Computed values

δ-WN (P-6m2), -1.2% biaxial strain in the (0001) plane by r2SCAN → density of states within about 0.2 eV of the Fermi level 0.491 states/eV per atom, mean Fermi velocity 7.414 10⁵ m/s, energy relative to the unstrained cell 5.417 meV/atom, mean in-plane stress, positive in tension -7.686 GPa
Si4GeSn3 (Cm), -1.2% biaxial strain in the (001) plane by LDA → density of states within about 0.2 eV of the Fermi level 0.044 states/eV per atom
Hf2SSe2Te, two-dimensional (2D) nanosheet by PBEsol (remark: doubtful) → density of states within about 0.2 eV of the Fermi level 0.111 states/eV per atom
LiNiO2 (P4/mmm), +1.5% biaxial strain in the (110) plane by PBEsol → density of states within about 0.2 eV of the Fermi level 0.698 states/eV per atom, mean Fermi velocity 3.514 10⁵ m/s, largest spin moment on one atom 0.000 μB, energy relative to the unstrained cell 3.834 meV/atom, mean in-plane stress, positive in tension 5.562 GPa
WSi2 (Fm-3m) by r2SCAN → density of states within about 0.2 eV of the Fermi level 0.725 states/eV per atom
NbSe2 (R-3m) by r2SCAN+rVV10 → density of states within about 0.2 eV of the Fermi level 0.619 states/eV per atom, mean Fermi velocity 4.358 10⁵ m/s
ZrTi3Si4 (Pm) by r2SCAN → density of states within about 0.2 eV of the Fermi level 0.266 states/eV per atom
LiFeS2 (P-3m1) by vdW-DF-cx → density of states within about 0.2 eV of the Fermi level 0.935 states/eV per atom, mean Fermi velocity 1.094 10⁵ m/s, spin polarisation near the Fermi level -99.14 %, largest spin moment on one atom 0.968 μB
MnPdCoPt5 (Pmm2), on the lattice of MnPdCoNi5 by PBEsol → density of states within about 0.2 eV of the Fermi level 1.113 states/eV per atom, spin polarisation near the Fermi level 26.22 %, largest spin moment on one atom 2.091 μB
BaCaNb2O6 (P4/mmm) by PBE (remark: doubtful) → density of states within about 0.2 eV of the Fermi level 0.244 states/eV per atom
L12 NbZn3 by r2SCAN → density of states within about 0.2 eV of the Fermi level 0.328 states/eV per atom, mean Fermi velocity 5.750 10⁵ m/s
B2 AlNi by PBE → density of states within about 0.2 eV of the Fermi level 0.425 states/eV per atom
Rh2InGe3 (Fmm2) by PBE → density of states within about 0.2 eV of the Fermi level 0.455 states/eV per atom
HfV (P-6m2) by r2SCAN → density of states within about 0.2 eV of the Fermi level 1.174 states/eV per atom, mean Fermi velocity 2.453 10⁵ m/s, spin polarisation near the Fermi level 42.04 %, largest spin moment on one atom 1.509 μB
Ga2Se2Te (R3m) by vdW-DF2 → density of states within about 0.2 eV of the Fermi level 0.304 states/eV per atom
antiperovskite Sc3InN (Pm-3m), -1.5% biaxial strain in the (001) plane by r2SCAN+SOC → density of states within about 0.2 eV of the Fermi level 0.446 states/eV per atom
Pb3Si5 (Pmm2), +1% uniaxial strain along [100], other dimensions held by r2SCAN → density of states within about 0.2 eV of the Fermi level 0.197 states/eV per atom, energy relative to the unstrained cell 0.772 meV/atom, uniaxial stress, positive in tension 0.967 GPa
AgAuSn2 (P-3m1) by PBEsol → density of states within about 0.2 eV of the Fermi level 0.376 states/eV per atom, mean Fermi velocity 10.21 10⁵ m/s
Sn5C2Ge3 (I-4m2) by PBE → density of states within about 0.2 eV of the Fermi level 0.128 states/eV per atom
TaV2MoSe6 (R3), +0.75% biaxial strain in the (0001) plane by PBE (remark: doubtful) → density of states within about 0.2 eV of the Fermi level 0.474 states/eV per atom, largest spin moment on one atom 1.922 μB, energy relative to the unstrained cell 0.444 meV/atom, mean in-plane stress, positive in tension 0.535 GPa
PtSn4 (Ccce), -2.4% biaxial strain in the (001) plane by r2SCAN → density of states within about 0.2 eV of the Fermi level 0.281 states/eV per atom, energy relative to the unstrained cell 12.48 meV/atom, mean in-plane stress, positive in tension -3.699 GPa
Hf2CN (R-3m), +3% biaxial strain in the (11-20) plane by PBE → density of states within about 0.2 eV of the Fermi level 0.243 states/eV per atom, mean Fermi velocity 8.492 10⁵ m/s, energy relative to the unstrained cell 34.72 meV/atom, mean in-plane stress, positive in tension 14.89 GPa
FeOsBi2I2 (P2/m), +3% biaxial strain in the (100) plane, other dimensions held by PBEsol → density of states within about 0.2 eV of the Fermi level 0.851 states/eV per atom, spin polarisation near the Fermi level -14.74 %, largest spin moment on one atom 1.800 μB, energy relative to the unstrained cell 18.68 meV/atom, mean in-plane stress, positive in tension 2.626 GPa
antiperovskite La3AlC by PBE+D3(BJ) → density of states within about 0.2 eV of the Fermi level 0.725 states/eV per atom
CoFe3 (P4/mmm), +0.75% biaxial strain in the (001) plane by PBE → density of states within about 0.2 eV of the Fermi level 0.628 states/eV per atom, mean Fermi velocity 3.179 10⁵ m/s, spin polarisation near the Fermi level 4.09 %, largest spin moment on one atom 2.596 μB
ZrNbO4 (P-4m2), -1.5% biaxial strain in the (001) plane by PBEsol (remark: doubtful: the average over energy may be far from the value at the Fermi level itself, and can even change the other way) → density of states within about 0.2 eV of the Fermi level 0.643 states/eV per atom
Sn2GeSi (R3m) by LDA → density of states within about 0.2 eV of the Fermi level 0.183 states/eV per atom, mean Fermi velocity 4.964 10⁵ m/s
In2PBi (R3m) by revTPSS → density of states within about 0.2 eV of the Fermi level 0.151 states/eV per atom, mean Fermi velocity 3.880 10⁵ m/s
Pt6GaPb (P4/mmm), +0.5% biaxial strain in the (100) plane by PBE → density of states within about 0.2 eV of the Fermi level 0.530 states/eV per atom, energy relative to the unstrained cell 0.457 meV/atom, mean in-plane stress, positive in tension 0.888 GPa
Zr3Nb2C5 (I4/mmm), at 5 GPa by PBEsol → density of states within about 0.2 eV of the Fermi level 0.298 states/eV per atom
body-centered cubic Nb by PBEsol → density of states within about 0.2 eV of the Fermi level 1.543 states/eV per atom, mean Fermi velocity 5.536 10⁵ m/s
NbW2Ge3Si3 (I4mm), +2% biaxial strain in the (100) plane by r2SCAN+rVV10 → density of states within about 0.2 eV of the Fermi level 0.229 states/eV per atom